First-principles data

α-SnO, point defect Pb$_{\mathrm{Sn}}$ by DD-RSH-CAM (remark: this method missed its lab check) => only thermodynamically stable charge state 0.00 e
zinc-blende GaAs (F-43m), Bi on As's site by DD-RSH-CAM (remark: a further charge may be stable) => only thermodynamically stable charge state 0.00 e
cubic BAs (F-43m), Sb on As's site by DD-RSH-CAM => only thermodynamically stable charge state 0.00 e
α-GeTe (R3m), interstitial K by HSE06 hybrid DFT (remark: the carriers may be the host's own; a lower state may be missing; the guest may have taken a host atom's site; a further charge may be stable; this method missed its lab check) => only thermodynamically stable charge state 1 e
CuAu-ordered AlGaAs$_{2}$ (P$\bar{4}$m2, tetragonal), point defect B$_{\mathrm{Ga}}$, ordered alloy by r2SCAN with HSE06 band edges => only thermodynamically stable charge state 0.00 e
cubic GaP, point defect As$_{\mathrm{P}}$ by r2SCAN with HSE06 band edges => only thermodynamically stable charge state 0.00 e
monoclinic ZrO2 (P21/c), Gd on Zr's site by r2SCAN with HSE06 band edges (remark: a further charge may be stable; this method missed its lab check) => only thermodynamically stable charge state -1 e
Ta3N5 (Cmcm), Nb on Ta's site, on the 8f site with 6 N neighbours at a mean 2.09 Å by DD-RSH-CAM (remark: a lower state may be missing) => only thermodynamically stable charge state 0.00 e
monoclinic As2Se3 (P21/c), interstitial Na by r2SCAN+rVV10 with HSE06 band edges (remark: the carriers may be the host's own; a lower state may be missing; a further charge may be stable) => only thermodynamically stable charge state 1 e
AlSb (F-43m), Ga on Al's site by r2SCAN+rVV10 with HSE06 band edges => only thermodynamically stable charge state 0.00 e
diamond-cubic Ge, point defect O$_{\mathrm{i}}$ by HSE06 hybrid DFT (remark: a further charge may be stable; a lower state may be missing; this method missed its lab check) => only thermodynamically stable charge state 0.00 e
2H-MoS$_{2}$, point defect Pt$_{\mathrm{i}}$ by DD-RSH-CAM (remark: a lower state may be missing; a further charge may be stable; this method missed its lab check) => only thermodynamically stable charge state 0.00 e
3C-SiC (F-43m), Zr on Si's site by r2SCAN with HSE06 band edges => only thermodynamically stable charge state 0.00 e
wurtzite ZnO (P6$_{3}$mc, hexagonal), point defect Be$_{\mathrm{Zn}}$ by r2SCAN with HSE06 band edges => only thermodynamically stable charge state 0.00 e
GeSi3 (P-4m2), interstitial Pd, an ordered alloy by DD-RSH-CAM (remark: a lower state may be missing; a further charge may be stable; this method missed its lab check) => only thermodynamically stable charge state 0.00 e
anatase TiO$_{2}$ (I4$_{1}$/amd, tetragonal), point defect As$_{\mathrm{Ti}}$ by r2SCAN with HSE06 band edges (remark: a further charge may be stable; this method missed its lab check) => only thermodynamically stable charge state 1 e
In4AsP3 (P-43m), Sb on P's site, an ordered alloy by r2SCAN+rVV10 with HSE06 band edges => only thermodynamically stable charge state 0.00 e
zinc blende InP, point defect O$_{\mathrm{i}}$ by HSE06 hybrid DFT (remark: a further charge may be stable; a lower state may be missing; this method missed its lab check) => only thermodynamically stable charge state 0.00 e
zinc blende BP, point defect O$_{\mathrm{i}}$ by DD-RSH-CAM (remark: a further charge may be stable; a lower state may be missing; this method missed its lab check) => only thermodynamically stable charge state 0.00 e
rhombohedral Sb2Te3 (R-3m), In on Sb's site by DD-RSH-CAM (remark: a further charge may be stable; this method missed its lab check) => only thermodynamically stable charge state 0.00 e
wurtzite CdS, point defect Zn$_{\mathrm{Cd}}$ by HSE06 hybrid DFT => only thermodynamically stable charge state 0.00 e
cubic Y2O3 (Ia-3), Er on Y's site, on the 24d site with 6 O neighbours at a mean 2.28 Å by r2SCAN with HSE06 band edges (remark: a further charge may be stable) => only thermodynamically stable charge state 0.00 e
C (Fd$\bar{3}$m, cubic), point defect Sn$_{\mathrm{C}}$ by r2SCAN with HSE06 band edges (remark: a further charge may be stable) => only thermodynamically stable charge state 0.00 e
tellurobismuthite (Bi$_{2}$Te$_{3}$), point defect B$_{\mathrm{Bi}}$ by HSE06 hybrid DFT (remark: a further charge may be stable; this method missed its lab check) => only thermodynamically stable charge state 0.00 e
zinc blende AlAs (F$\bar{4}$3m, cubic), point defect In$_{\mathrm{Al}}$ by r2SCAN with HSE06 band edges => only thermodynamically stable charge state 0.00 e
Pb2ZrTiO6 (R3m), Nb on Ti's site by r2SCAN with HSE06 band edges (remark: a further charge may be stable; this method missed its lab check) => only thermodynamically stable charge state 1 e
zinc blende AlP, point defect Ga$_{\mathrm{Al}}$ by r2SCAN with HSE06 band edges => only thermodynamically stable charge state 0.00 e
CdI2-type HfS$_{2}$, point defect O$_{\mathrm{S}}$ by DD-RSH-CAM => only thermodynamically stable charge state 0.00 e
wurtzite GaN (P6$_{3}$mc, hexagonal), point defect B$_{\mathrm{Ga}}$ by DD-RSH-CAM => only thermodynamically stable charge state 0.00 e
wurtzite BeO, point defect Na$_{\mathrm{i}}$ by r2SCAN with HSE06 band edges (remark: the carriers may be the host's own; a lower state may be missing; a further charge may be stable) => only thermodynamically stable charge state 1 e
Al$_{7}$GaN$_{8}$ (Cm, monoclinic), point defect In$_{\mathrm{Ga}}$, ordered alloy by DD-RSH-CAM => only thermodynamically stable charge state 0.00 e
monoclinic Ga$_{2}$O$_{3}$, point defect Sc$_{\mathrm{Ga}}$, 4i site, CN = 6 (O), mean d = 2.00 Å by r2SCAN with HSE06 band edges => only thermodynamically stable charge state 0.00 e